Simulation summary

## unsupported 5-cation-layer HfO<sub>2</sub> (211) slab cleaved from the antipolar Pbca phase, indices based on a 10.0 × 5.2 × 5.0 Å unit cell, +3% in-plane biaxial strain, no adsorbates
r2SCAN+rVV10 results
remark: the same calculation in HSE06 missed its lab check; the k-mesh can miss a band edge
ionisation energy (from the bulk band edge, face with the higher vacuum level): 7.48 eV
ionisation energy (from the bulk band edge, face with the lower vacuum level): 6.77 eV

## unsupported (100) nanosheet comprising 6 cationic layers of orthorhombic Pca21-ZrO<sub>2</sub>, polarization along c, H<sub>2</sub>O adsorbed on both sides, 2 per side per 26 Å² surface cell
one-shot HSE06 on r2SCAN+rVV10 orbitals and geometries results
remark: this method missed its lab check; sensitive to the arrangement of H; the k-mesh can miss a band edge
ionisation energy (from the bulk band edge, mean of both faces): 7.04 eV

## T-phase (P42/nmc) Hf<sub>0.5</sub>Zr<sub>0.5</sub>O<sub>2</sub> (112) film with 8 layers of metal ions and vacuum on both sides, hkl for a 3.6 × 3.6 × 5.2 Å cell, Hf/Zr planes alternating, 1 × (O → NH) per face per 37 Å²
r2SCAN+rVV10 results
remark: the same calculation in HSE06 missed its lab check; it may have no barrier to the lower form; sensitive to the arrangement of H; only metastable; the k-mesh can miss a band edge
ionisation energy (from the bulk band edge, face with the higher vacuum level): 7.24 eV
ionisation energy (from the bulk band edge, face with the lower vacuum level): 6.54 eV